Simulation summary

SiO2 on Si0.5Ge0.5(001) strained to Si, Si dangling bond (backed by two Si and one Ge, a centre of the Pb family) near the interface, 0.9 Å into the Si0.5Ge0.5 from interface 1, total charge 0, reaction: Si-Cl + H2O → Si-OH + HCl by DFT (r2SCAN) (remark: one path at one site in one model; not checked against measurements) -> E(initial) w.r.t. isolated passivated site (q = 0) + gas-phase H2O 0.08 eV, relative energy of the transition structure (zero: neutral passivated defect alone + gaseous H2O) 0.75 eV, final-state energy relative to the isolated neutral passivated site and gas-phase H2O 0.54 eV
Si(111) with one H bonded to every outermost Si atom, etch step Cl2(g) → Cl (on a further Si) + Cl (on a further Si), with the surface's Si-Si and Si-Si parted, and Si-H formed (the first reaction of Cl2 near the Si-Si back bond of (*Si)SiCl3; once the site has reacted with 2 HCl), 1.15 nm² surface cell by transition-state theory on r²SCAN+rVV10 (remark: this method missed its lab check on barriers; another bond may react more easily) -> log10 of the pseudo-first-order rate constant in s⁻¹ per free site, from the gas at 1 Torr and 25 °C -5.3, log10 of the pseudo-first-order rate constant in s⁻¹ per free site, from the gas at 1 Torr and 250 °C -1.6, log10 of the pseudo-first-order rate constant in s⁻¹ per free site, from the gas at 1 Torr and 600 °C 0.5, log10 of the first-order rate constant in s⁻¹ for reaction of the adsorbed reactant at 25 °C 0.4, log10 of the first-order rate constant in s⁻¹ for reaction of the adsorbed reactant at 250 °C 5.5, log10 of the first-order rate constant in s⁻¹ for reaction of the adsorbed reactant at 600 °C 8.3
reaction Ir(EtCp)(cod)* → Ir(EtCp)* + cod* on Ir(111) precovered with 1.2 (EtCp) per nm², 1.61 nm² cell, cod: 1,5-cyclooctadiene by harmonic transition-state theory on rev-vdW-DF2 (remark: this method missed its lab check on clean surfaces' barriers; a lower path, on which other bonds change too, may exist; DFT didn't follow the whole path; may be too fast, as any rise to the separated fragments isn't counted) -> log10 of the forward rate constant in s⁻¹ at 200 °C -8.8, log10 of the forward rate constant in s⁻¹ at 300 °C -5.0, log10 of the forward rate constant in s⁻¹ at 400 °C -2.3, log10 γ (reaction probability per gas-phase collision with the surface, no blocking by the layer, 300 °C) -11.5
reaction SiH* → H* + Si* on Si-terminated Mo3Si(110) precovered with 5.9 O per nm², surface cell area 1.35 nm² by RPBE//rev-vdW-DF2 (remark: not checked against measurements) -> reaction energy E_rxn, non-interacting separate adsorbates 0.22 eV